Relaxed structures from a DFT study of the reaction Si-H* + InCp → Si-In* + CpH (ligand exchange on a hydrogen-ended surface) on Si(100)-(2×1), with one H on each dimer atom

They can include metastable forms, forms that only their symmetry keeps from distorting, and reference structures, such as a clean host or a free molecule. Many lattices were held, and may come from another functional. Learned potentials proposed many of the starting structures, and made any amorphous part.

A slab (5 C, 29 H, 1 In and 56 Si atoms), relaxed in r2SCAN+rVV10 with the first 32 atoms held:
91
Lattice="10.8715 0 0 0 10.8715 0 0 0 27.5" pbc="T T F"
H 0.806 0.806 6.005
H 6.239 0.804 6
H 1.912 1.912 6.005
H 7.35 1.914 6
H 3.524 3.524 6.005
H 8.957 3.522 6
H 4.63 4.63 6.005
H 10.068 4.632 6
H 0.804 6.239 6
H 6.242 6.242 6.005
H 7.348 7.348 6.005
H 1.914 7.35 6
H 3.522 8.957 6
H 8.959 8.959 6.005
H 4.632 10.068 6
H 10.066 10.066 6.005
Si 0 0 6.928
Si 5.436 0 6.928
Si 2.718 2.718 6.928
Si 8.154 2.718 6.928
Si 0 5.436 6.928
Si 5.436 5.436 6.928
Si 2.718 8.154 6.928
Si 8.154 8.154 6.928
Si 4.077 1.359 8.287
Si 9.513 1.359 8.287
Si 1.359 4.077 8.287
Si 6.795 4.077 8.287
Si 4.077 6.795 8.287
Si 9.513 6.795 8.287
Si 1.359 9.513 8.287
Si 6.795 9.513 8.287
Si 8.131 0.025 9.642
Si 5.46 2.695 9.643
Si 10.847 2.741 9.641
Si 8.177 5.41 9.64
Si 2.696 5.458 9.642
Si 0.022 8.132 9.642
Si 5.413 8.176 9.64
Si 2.74 10.849 9.641
Si 1.355 1.357 10.914
Si 4.08 4.078 10.916
Si 6.795 6.791 10.91
Si 9.513 9.515 10.916
Si 6.801 1.365 11.084
Si 9.507 4.071 11.081
Si 1.357 6.793 11.079
Si 4.079 9.515 11.077
Si 10.866 0.005 12.236
Si 2.716 2.718 12.222
Si 5.442 5.433 12.233
Si 8.152 8.151 12.221
Si 5.44 0.004 12.475
Si 8.155 2.719 12.499
Si 10.866 5.43 12.474
Si 2.719 8.155 12.471
Si 9.59 1.283 13.746
Si 4.001 1.435 13.71
Si 1.431 3.998 13.713
Si 6.719 4.155 13.742
Si 4.152 6.724 13.709
Si 9.433 6.866 13.71
Si 6.873 9.435 13.71
Si 1.286 9.586 13.71
Si 2.222 0.498 14.93
Si 0.528 2.203 14.943
Si 4.903 3.236 14.929
Si 3.211 4.942 14.925
Si 7.64 5.962 14.942
Si 5.935 7.657 14.931
Si 10.374 8.645 14.922
Si 8.669 10.339 14.933
H 2.606 0.12 16.323
H 0.196 2.577 16.349
H 5.235 2.862 16.334
H 2.838 5.315 16.322
H 8.017 5.628 16.346
H 5.556 8.038 16.324
H 10.749 8.264 16.316
H 8.29 10.672 16.339
In 7.995 2.583 17.429
H 5.341 0.852 18.241
C 6.139 1.339 18.786
H 7.662 10.594 18.989
H 5.323 3.387 19.141
C 7.363 0.744 19.181
C 6.13 2.675 19.26
C 8.11 1.711 19.897
C 7.347 2.905 19.947
H 9.082 1.558 20.347
H 7.634 3.823 20.442

A slab (5 C, 29 H, 1 In and 56 Si atoms), relaxed in r2SCAN+rVV10 with the first 32 atoms held:
91
Lattice="10.8715 0 0 0 10.8715 0 0 0 27.5" pbc="T T F"
H 0.806 0.806 6.005
H 6.239 0.804 6
H 1.912 1.912 6.005
H 7.35 1.914 6
H 3.524 3.524 6.005
H 8.957 3.522 6
H 4.63 4.63 6.005
H 10.068 4.632 6
H 0.804 6.239 6
H 6.242 6.242 6.005
H 7.348 7.348 6.005
H 1.914 7.35 6
H 3.522 8.957 6
H 8.959 8.959 6.005
H 4.632 10.068 6
H 10.066 10.066 6.005
Si 0 0 6.928
Si 5.436 0 6.928
Si 2.718 2.718 6.928
Si 8.154 2.718 6.928
Si 0 5.436 6.928
Si 5.436 5.436 6.928
Si 2.718 8.154 6.928
Si 8.154 8.154 6.928
Si 4.077 1.359 8.287
Si 9.513 1.359 8.287
Si 1.359 4.077 8.287
Si 6.795 4.077 8.287
Si 4.077 6.795 8.287
Si 9.513 6.795 8.287
Si 1.359 9.513 8.287
Si 6.795 9.513 8.287
Si 8.13 0.024 9.642
Si 5.458 2.693 9.641
Si 10.849 2.742 9.642
Si 8.177 5.413 9.641
Si 2.694 5.459 9.642
Si 0.021 8.13 9.64
Si 5.414 8.175 9.644
Si 2.747 10.847 9.64
Si 1.364 1.358 10.907
Si 4.075 4.075 10.914
Si 6.798 6.795 10.917
Si 9.509 9.508 10.912
Si 6.792 1.36 11.081
Si 9.51 4.078 11.081
Si 1.356 6.795 11.08
Si 4.08 9.512 11.085
Si 2.713 2.719 12.229
Si 5.439 5.429 12.226
Si 8.144 8.164 12.236
Si 0.007 10.866 12.21
Si 8.16 2.711 12.48
Si 10.863 5.443 12.484
Si 2.712 8.154 12.478
Si 5.444 10.867 12.488
Si 9.573 1.236 13.692
Si 3.997 1.432 13.717
Si 1.425 4.002 13.721
Si 6.722 4.148 13.725
Si 4.153 6.717 13.707
Si 9.43 6.887 13.725
Si 6.903 9.465 13.742
Si 1.269 9.587 13.714
Si 2.2 0.504 14.925
Si 0.487 2.195 14.907
Si 4.918 3.228 14.93
Si 3.219 4.934 14.932
Si 7.639 5.951 14.935
Si 5.938 7.659 14.916
Si 10.332 8.698 14.939
Si 8.626 10.412 15.061
H 2.567 0.134 16.327
H 0.116 2.547 16.319
H 5.286 2.85 16.333
H 2.853 5.31 16.331
H 8.007 5.585 16.339
H 5.537 8.003 16.314
H 10.76 8.267 16.307
In 8.069 1.419 16.997
H 8.219 8.378 17.253
C 8.154 8.723 18.291
H 5.917 9.166 18.424
H 10.316 9.377 18.623
C 6.924 9.508 18.617
C 9.267 9.621 18.725
H 8.171 7.8 18.896
C 7.282 10.647 19.257
C 8.744 10.718 19.325
H 6.609 0.511 19.681
H 9.302 0.638 19.812

A slab (5 C, 29 H, 1 In and 56 Si atoms), relaxed in r2SCAN+rVV10 with the first 32 atoms held:
91
Lattice="10.8715 0 0 0 10.8715 0 0 0 27.5" pbc="T T F"
H 0.806 0.806 6.005
H 6.239 0.804 6
H 1.912 1.912 6.005
H 7.35 1.914 6
H 3.524 3.524 6.005
H 8.957 3.522 6
H 4.63 4.63 6.005
H 10.068 4.632 6
H 0.804 6.239 6
H 6.242 6.242 6.005
H 7.348 7.348 6.005
H 1.914 7.35 6
H 3.522 8.957 6
H 8.959 8.959 6.005
H 4.632 10.068 6
H 10.066 10.066 6.005
Si 0 0 6.928
Si 5.436 0 6.928
Si 2.718 2.718 6.928
Si 8.154 2.718 6.928
Si 0 5.436 6.928
Si 5.436 5.436 6.928
Si 2.718 8.154 6.928
Si 8.154 8.154 6.928
Si 4.077 1.359 8.287
Si 9.513 1.359 8.287
Si 1.359 4.077 8.287
Si 6.795 4.077 8.287
Si 4.077 6.795 8.287
Si 9.513 6.795 8.287
Si 1.359 9.513 8.287
Si 6.795 9.513 8.287
Si 8.13 0.026 9.64
Si 5.459 2.695 9.642
Si 10.848 2.741 9.641
Si 8.177 5.412 9.642
Si 2.696 5.459 9.641
Si 0.024 8.13 9.641
Si 5.413 8.176 9.642
Si 2.742 10.848 9.642
Si 1.359 1.359 10.913
Si 4.078 4.078 10.915
Si 6.794 6.793 10.914
Si 9.513 9.515 10.908
Si 6.796 1.36 11.081
Si 9.513 4.075 11.082
Si 1.361 6.794 11.08
Si 4.077 9.511 11.081
Si 2.716 2.719 12.226
Si 5.439 5.432 12.233
Si 8.154 8.157 12.219
Si 0.001 10.869 12.226
Si 5.438 -0.001 12.479
Si 8.153 2.719 12.485
Si 0.001 5.436 12.48
Si 2.72 8.15 12.482
Si 9.59 1.279 13.717
Si 4.001 1.436 13.713
Si 1.436 4.001 13.723
Si 6.724 4.156 13.731
Si 4.157 6.715 13.724
Si 9.433 6.874 13.706
Si 6.871 9.433 13.717
Si 1.282 9.586 13.718
Si 2.214 0.504 14.931
Si 0.51 2.204 14.932
Si 4.931 3.219 14.937
Si 3.23 4.924 14.942
Si 7.657 5.949 14.941
Si 5.95 7.643 14.939
Si 10.364 8.655 14.933
Si 8.663 10.359 14.932
H 2.592 0.129 16.326
H 0.135 2.566 16.331
H 5.294 2.817 16.328
H 2.852 5.298 16.338
H 8.067 5.599 16.324
H 5.571 8.027 16.332
H 10.739 8.274 16.327
H 8.284 10.734 16.327
H 7.934 2.52 17.695
C 8.01 3.507 18.134
H 10.212 3.873 18.158
C 9.211 4.22 18.377
H 5.876 4.08 18.456
C 6.926 4.329 18.534
C 8.869 5.482 18.924
C 7.458 5.549 19.022
H 9.564 6.266 19.193
H 6.884 6.394 19.379
In 8.208 3.71 20.734

A slab (5 C, 29 H, 1 In and 56 Si atoms), relaxed in r2SCAN+rVV10 with the first 32 atoms held:
91
Lattice="10.8715 0 0 0 10.8715 0 0 0 27.5" pbc="T T F"
H 0.806 0.806 6.005
H 6.239 0.804 6
H 1.912 1.912 6.005
H 7.35 1.914 6
H 3.524 3.524 6.005
H 8.957 3.522 6
H 4.63 4.63 6.005
H 10.068 4.632 6
H 0.804 6.239 6
H 6.242 6.242 6.005
H 7.348 7.348 6.005
H 1.914 7.35 6
H 3.522 8.957 6
H 8.959 8.959 6.005
H 4.632 10.068 6
H 10.066 10.066 6.005
Si 0 0 6.928
Si 5.436 0 6.928
Si 2.718 2.718 6.928
Si 8.154 2.718 6.928
Si 0 5.436 6.928
Si 5.436 5.436 6.928
Si 2.718 8.154 6.928
Si 8.154 8.154 6.928
Si 4.077 1.359 8.287
Si 9.513 1.359 8.287
Si 1.359 4.077 8.287
Si 6.795 4.077 8.287
Si 4.077 6.795 8.287
Si 9.513 6.795 8.287
Si 1.359 9.513 8.287
Si 6.795 9.513 8.287
Si 8.13 0.024 9.642
Si 5.46 2.695 9.641
Si 10.848 2.741 9.642
Si 8.177 5.411 9.641
Si 2.695 5.459 9.642
Si 0.024 8.131 9.641
Si 5.412 8.177 9.642
Si 2.741 10.848 9.642
Si 1.359 1.359 10.914
Si 4.079 4.078 10.912
Si 6.794 6.792 10.912
Si 9.513 9.514 10.913
Si 6.796 1.361 11.082
Si 9.511 4.075 11.082
Si 1.359 6.796 11.08
Si 4.076 9.513 11.081
Si -0.001 0.001 12.231
Si 2.722 2.717 12.222
Si 5.436 5.435 12.23
Si 8.155 8.151 12.221
Si 5.436 0.002 12.479
Si 8.152 2.72 12.488
Si 10.869 5.437 12.479
Si 2.717 8.153 12.482
Si 9.589 1.283 13.727
Si 4.002 1.438 13.719
Si 1.44 4.003 13.709
Si 6.715 4.156 13.729
Si 4.153 6.718 13.721
Si 9.433 6.871 13.718
Si 6.87 9.432 13.707
Si 1.282 9.589 13.721
Si 2.215 0.506 14.935
Si 0.52 2.213 14.927
Si 4.925 3.225 14.947
Si 3.224 4.928 14.937
Si 7.644 5.949 14.942
Si 5.941 7.65 14.934
Si 10.364 8.658 14.936
Si 8.657 10.353 14.929
H 2.589 0.135 16.333
H 0.164 2.602 16.323
H 5.295 2.848 16.341
H 2.837 5.303 16.329
H 8.02 5.586 16.338
H 5.566 8.039 16.326
H 10.736 8.283 16.333
H 8.263 10.71 16.323
H 8.236 2.673 16.442
C 8.204 2.695 17.525
H 6.69 1.129 18.009
H 9.657 4.312 18.034
C 7.389 1.881 18.351
C 8.954 3.557 18.363
In 9.861 1.148 18.809
C 7.635 2.241 19.698
C 8.6 3.277 19.706
H 7.156 1.81 20.567
H 8.988 3.78 20.583

A slab (5 C, 29 H, 1 In and 56 Si atoms), relaxed in r2SCAN+rVV10 with the first 32 atoms held:
91
Lattice="10.8715 0 0 0 10.8715 0 0 0 27.5" pbc="T T F"
H 0.806 0.806 6.005
H 6.239 0.804 6
H 1.912 1.912 6.005
H 7.35 1.914 6
H 3.524 3.524 6.005
H 8.957 3.522 6
H 4.63 4.63 6.005
H 10.068 4.632 6
H 0.804 6.239 6
H 6.242 6.242 6.005
H 7.348 7.348 6.005
H 1.914 7.35 6
H 3.522 8.957 6
H 8.959 8.959 6.005
H 4.632 10.068 6
H 10.066 10.066 6.005
Si 0 0 6.928
Si 5.436 0 6.928
Si 2.718 2.718 6.928
Si 8.154 2.718 6.928
Si 0 5.436 6.928
Si 5.436 5.436 6.928
Si 2.718 8.154 6.928
Si 8.154 8.154 6.928
Si 4.077 1.359 8.287
Si 9.513 1.359 8.287
Si 1.359 4.077 8.287
Si 6.795 4.077 8.287
Si 4.077 6.795 8.287
Si 9.513 6.795 8.287
Si 1.359 9.513 8.287
Si 6.795 9.513 8.287
Si 8.13 0.023 9.642
Si 5.459 2.694 9.642
Si 10.848 2.742 9.642
Si 8.178 5.413 9.641
Si 2.694 5.459 9.642
Si 0.023 8.13 9.642
Si 5.412 8.177 9.642
Si 2.742 10.848 9.64
Si 1.361 1.36 10.911
Si 4.076 4.076 10.913
Si 6.795 6.794 10.912
Si 9.512 9.512 10.914
Si 6.794 1.359 11.081
Si 9.512 4.079 11.081
Si 1.358 6.795 11.082
Si 4.076 9.513 11.081
Si 0.003 0 12.222
Si 2.716 2.719 12.229
Si 5.435 5.435 12.224
Si 8.152 8.153 12.227
Si 5.433 0.001 12.482
Si 8.153 2.72 12.479
Si 10.87 5.438 12.485
Si 2.717 8.154 12.482
Si 9.594 1.285 13.708
Si 3.998 1.437 13.721
Si 1.434 4 13.723
Si 6.716 4.154 13.718
Si 4.154 6.715 13.716
Si 9.433 6.875 13.725
Si 6.866 9.433 13.718
Si 1.281 9.593 13.719
Si 2.209 0.508 14.941
Si 0.505 2.209 14.94
Si 4.928 3.227 14.938
Si 3.226 4.929 14.938
Si 7.643 5.94 14.939
Si 5.939 7.642 14.939
Si 10.362 8.669 14.939
Si 8.659 10.372 14.92
H 2.587 0.129 16.334
H 0.121 2.58 16.333
H 5.307 2.85 16.332
H 2.851 5.31 16.332
H 8.023 5.557 16.331
H 5.55 8.013 16.33
H 10.74 8.296 16.335
H 8.277 10.771 16.308
H 8.259 8.008 17.404
H 6.299 9.728 18.076
C 8.052 8.384 18.398
C 7.021 9.288 18.752
In 9.262 10.566 19.151
H 9.589 7.347 19.641
C 8.754 8.033 19.578
C 7.085 9.493 20.153
C 8.154 8.718 20.662
H 6.416 10.114 20.734
H 8.45 8.65 21.7

A slab (5 C, 29 H, 1 In and 56 Si atoms), relaxed in r2SCAN+rVV10 with the first 32 atoms held:
91
Lattice="10.8715 0 0 0 10.8715 0 0 0 27.5" pbc="T T F"
H 0.806 0.806 6.006
H 6.239 0.804 6
H 1.912 1.912 6.006
H 7.35 1.914 6
H 3.524 3.524 6.006
H 8.957 3.522 6
H 4.63 4.63 6.006
H 10.068 4.632 6
H 0.804 6.239 6
H 6.242 6.242 6.006
H 7.348 7.348 6.006
H 1.914 7.35 6
H 3.522 8.957 6
H 8.959 8.959 6.006
H 4.632 10.068 6
H 10.066 10.066 6.006
Si 0 0 6.928
Si 5.436 0 6.928
Si 2.718 2.718 6.928
Si 8.154 2.718 6.928
Si 0 5.436 6.928
Si 5.436 5.436 6.928
Si 2.718 8.154 6.928
Si 8.154 8.154 6.928
Si 4.077 1.359 8.287
Si 9.513 1.359 8.287
Si 1.359 4.077 8.287
Si 6.795 4.077 8.287
Si 4.077 6.795 8.287
Si 9.513 6.795 8.287
Si 1.359 9.513 8.287
Si 6.795 9.513 8.287
Si 8.128 0.023 9.642
Si 5.458 2.692 9.642
Si 10.85 2.74 9.642
Si 8.176 5.414 9.641
Si 2.696 5.458 9.642
Si 0.022 8.132 9.642
Si 5.413 8.18 9.642
Si 2.744 10.849 9.642
Si 1.364 1.361 10.914
Si 4.075 4.072 10.915
Si 6.796 6.8 10.914
Si 9.508 9.511 10.914
Si 6.787 1.352 11.084
Si 9.51 4.074 11.077
Si 1.362 6.798 11.077
Si 4.085 9.521 11.084
Si 0 0 12.219
Si 2.724 2.712 12.238
Si 5.436 5.437 12.219
Si 8.148 8.159 12.238
Si 5.436 0.001 12.507
Si 8.146 2.712 12.472
Si 0 5.436 12.468
Si 2.725 8.161 12.473
Si 9.585 1.28 13.706
Si 1.43 4.006 13.709
Si 6.715 4.15 13.706
Si 4.156 6.723 13.707
Si 9.442 6.866 13.709
Si 1.286 9.593 13.707
Si 4 1.436 13.758
Si 6.872 9.436 13.757
Si 2.176 0.521 14.938
Si 0.485 2.226 14.924
Si 4.915 3.261 14.937
Si 3.21 4.951 14.924
Si 7.662 5.922 14.925
Si 5.956 7.613 14.939
Si 10.385 8.646 14.924
Si 8.696 10.352 14.937
H 2.492 0.143 16.349
H 0.105 2.6 16.318
H 5.294 2.946 16.348
H 2.836 5.331 16.319
H 8.035 5.539 16.319
H 5.579 7.933 16.349
H 10.765 8.272 16.318
H 8.378 10.731 16.347
In 5.449 0.007 16.846
H 7.628 1.105 19.018
H 7.327 9.304 18.985
C 6.689 0.57 19.069
C 6.53 10.033 19.053
C 5.404 1.154 19.198
H 4.702 8.762 19.205
C 5.147 9.747 19.169
C 4.451 0.108 19.258
H 5.19 2.213 19.258
H 3.382 0.227 19.373

A slab (23 H, 1 In and 56 Si atoms), relaxed in r2SCAN+rVV10 with the first 32 atoms held:
80
Lattice="10.8715 0 0 0 10.8715 0 0 0 27.5" pbc="T T F"
H 0.806 0.806 6.005
H 6.239 0.804 6
H 1.912 1.912 6.005
H 7.35 1.914 6
H 3.524 3.524 6.005
H 8.957 3.522 6
H 4.63 4.63 6.005
H 10.068 4.632 6
H 0.804 6.239 6
H 6.242 6.242 6.005
H 7.348 7.348 6.005
H 1.914 7.35 6
H 3.522 8.957 6
H 8.959 8.959 6.005
H 4.632 10.068 6
H 10.066 10.066 6.005
Si 0 0 6.928
Si 5.436 0 6.928
Si 2.718 2.718 6.928
Si 8.154 2.718 6.928
Si 0 5.436 6.928
Si 5.436 5.436 6.928
Si 2.718 8.154 6.928
Si 8.154 8.154 6.928
Si 4.077 1.359 8.287
Si 9.513 1.359 8.287
Si 1.359 4.077 8.287
Si 6.795 4.077 8.287
Si 4.077 6.795 8.287
Si 9.513 6.795 8.287
Si 1.359 9.513 8.287
Si 6.795 9.513 8.287
Si 8.129 0.024 9.643
Si 5.458 2.694 9.642
Si 10.848 2.743 9.641
Si 8.178 5.41 9.641
Si 2.693 5.46 9.643
Si 0.02 8.132 9.641
Si 5.413 8.176 9.64
Si 2.746 10.847 9.64
Si 1.364 1.36 10.904
Si 4.076 4.078 10.915
Si 6.794 6.793 10.91
Si 9.51 9.512 10.915
Si 6.792 1.36 11.083
Si 9.51 4.074 11.084
Si 1.356 6.797 11.081
Si 4.081 9.511 11.082
Si 0.003 0.006 12.213
Si 2.715 2.718 12.225
Si 5.436 5.436 12.227
Si 8.141 8.16 12.228
Si 8.156 2.711 12.486
Si 10.864 5.443 12.483
Si 2.719 8.154 12.479
Si 5.438 10.868 12.488
Si 9.569 1.239 13.71
Si 3.997 1.437 13.719
Si 1.431 4.004 13.716
Si 6.717 4.152 13.719
Si 4.15 6.715 13.718
Si 9.418 6.878 13.719
Si 6.881 9.441 13.733
Si 1.28 9.596 13.704
Si 2.201 0.508 14.932
Si 0.487 2.204 14.908
Si 4.925 3.226 14.937
Si 3.222 4.927 14.937
Si 7.633 5.947 14.939
Si 5.933 7.652 14.938
Si 10.321 8.714 14.887
Si 8.589 10.417 15.042
H 2.567 0.135 16.333
H 0.113 2.581 16.312
H 5.302 2.848 16.332
H 2.844 5.305 16.332
H 8.015 5.568 16.333
H 5.555 8.021 16.335
H 10.743 8.33 16.285
In 9.768 10.855 17.462

A slab (23 H, 1 In and 56 Si atoms), relaxed in r2SCAN+rVV10 with the first 32 atoms held:
80
Lattice="10.8715 0 0 0 10.8715 0 0 0 27.5" pbc="T T F"
H 0.806 0.806 6.006
H 6.239 0.804 6
H 1.912 1.912 6.006
H 7.35 1.914 6
H 3.524 3.524 6.006
H 8.957 3.522 6
H 4.63 4.63 6.006
H 10.068 4.632 6
H 0.804 6.239 6
H 6.242 6.242 6.006
H 7.348 7.348 6.006
H 1.914 7.35 6
H 3.522 8.957 6
H 8.959 8.959 6.006
H 4.632 10.068 6
H 10.066 10.066 6.006
Si 0 0 6.928
Si 5.436 0 6.928
Si 2.718 2.718 6.928
Si 8.154 2.718 6.928
Si 0 5.436 6.928
Si 5.436 5.436 6.928
Si 2.718 8.154 6.928
Si 8.154 8.154 6.928
Si 4.077 1.359 8.287
Si 9.513 1.359 8.287
Si 1.359 4.077 8.287
Si 6.795 4.077 8.287
Si 4.077 6.795 8.287
Si 9.513 6.795 8.287
Si 1.359 9.513 8.287
Si 6.795 9.513 8.287
Si 8.129 0.024 9.641
Si 5.458 2.697 9.641
Si 10.852 2.739 9.645
Si 8.18 5.407 9.642
Si 2.694 5.46 9.643
Si 0.025 8.131 9.64
Si 5.411 8.179 9.642
Si 2.739 10.85 9.642
Si 1.36 1.356 10.921
Si 4.075 4.076 10.916
Si 6.795 6.792 10.908
Si 9.519 9.518 10.909
Si 6.794 1.363 11.08
Si 9.513 4.071 11.086
Si 1.359 6.796 11.081
Si 4.07 9.512 11.08
Si 10.86 0.008 12.236
Si 2.723 2.715 12.234
Si 5.433 5.441 12.226
Si 8.174 8.139 12.209
Si 8.159 2.705 12.489
Si 0.002 5.435 12.479
Si 2.704 8.165 12.486
Si 5.439 10.866 12.473
Si 9.559 1.244 13.742
Si 4.004 1.424 13.736
Si 1.431 3.995 13.719
Si 6.721 4.155 13.71
Si 4.145 6.728 13.716
Si 9.448 6.88 13.72
Si 6.929 9.458 13.682
Si 1.26 9.595 13.73
Si 2.194 0.512 14.943
Si 0.484 2.209 14.931
Si 4.925 3.244 14.926
Si 3.215 4.938 14.934
Si 7.655 5.945 14.92
Si 5.965 7.656 14.889
Si 10.326 8.688 14.953
Si 8.628 10.405 15.095
H 2.563 0.14 16.342
H 0.127 2.591 16.33
H 5.307 2.893 16.332
H 2.853 5.304 16.335
H 8.007 5.584 16.326
H 5.631 8.025 16.309
H 10.752 8.255 16.318
In 6.234 10.836 16.417

A slab (23 H, 1 In and 56 Si atoms), relaxed in r2SCAN+rVV10 with the first 32 atoms held:
80
Lattice="10.8715 0 0 0 10.8715 0 0 0 27.5" pbc="T T F"
H 0.806 0.806 6.005
H 6.239 0.804 6
H 1.912 1.912 6.005
H 7.35 1.914 6
H 3.524 3.524 6.005
H 8.957 3.522 6
H 4.63 4.63 6.005
H 10.068 4.632 6
H 0.804 6.239 6
H 6.242 6.242 6.005
H 7.348 7.348 6.005
H 1.914 7.35 6
H 3.522 8.957 6
H 8.959 8.959 6.005
H 4.632 10.068 6
H 10.066 10.066 6.005
Si 0 0 6.928
Si 5.436 0 6.928
Si 2.718 2.718 6.928
Si 8.154 2.718 6.928
Si 0 5.436 6.928
Si 5.436 5.436 6.928
Si 2.718 8.154 6.928
Si 8.154 8.154 6.928
Si 4.077 1.359 8.287
Si 9.513 1.359 8.287
Si 1.359 4.077 8.287
Si 6.795 4.077 8.287
Si 4.077 6.795 8.287
Si 9.513 6.795 8.287
Si 1.359 9.513 8.287
Si 6.795 9.513 8.287
Si 8.13 0.024 9.641
Si 5.458 2.695 9.64
Si 10.847 2.743 9.641
Si 8.175 5.414 9.641
Si 2.694 5.46 9.642
Si 0.022 8.13 9.64
Si 5.414 8.174 9.644
Si 2.747 10.846 9.641
Si 1.362 1.358 10.906
Si 4.078 4.078 10.915
Si 6.798 6.794 10.92
Si 9.507 9.506 10.91
Si 6.791 1.359 11.079
Si 9.512 4.082 11.08
Si 1.357 6.795 11.08
Si 4.081 9.511 11.085
Si 2.713 2.72 12.223
Si 5.439 5.431 12.232
Si 8.145 8.165 12.237
Si 0.012 10.855 12.209
Si 8.159 2.714 12.473
Si 10.86 5.449 12.483
Si 2.716 8.152 12.479
Si 5.446 10.866 12.486
Si 9.565 1.226 13.686
Si 3.997 1.431 13.708
Si 1.426 4.008 13.712
Si 6.727 4.149 13.734
Si 4.158 6.722 13.718
Si 9.43 6.891 13.728
Si 6.904 9.465 13.741
Si 1.269 9.579 13.719
Si 2.207 0.497 14.919
Si 0.499 2.19 14.888
Si 4.907 3.229 14.923
Si 3.214 4.938 14.931
Si 7.64 5.957 14.941
Si 5.942 7.666 14.931
Si 10.336 8.696 14.952
Si 8.617 10.392 15.088
H 2.568 0.144 16.325
H 0.136 2.536 16.306
H 5.258 2.85 16.33
H 2.847 5.3 16.332
H 8.015 5.586 16.338
H 5.558 8.02 16.331
H 10.772 8.271 16.317
In 8.181 1.888 16.444
